Computed values

orthorhombic Cd2HgSeTe2(010) surface [Cmc2_1], 3.9 Å film
functional: DFT (PBEsol)
E_vac − E_CBM: 3.86 eV